Simulation summary

K2HgBrCl3 (space group R-3m) | r²SCAN | r2SCAN gap without the coupling: 3.04 eV
Ag2GaAsSe4 (space group I-4) | r²SCAN | r2SCAN gap without the coupling: 1.05 eV
C7H7N3O3 (space group Pmn2_1) | r²SCAN | r2SCAN gap without the coupling: 2.07 eV
Fr2TlYBr6 (space group Fm-3m) | r²SCAN | r2SCAN gap without the coupling: 3.94 eV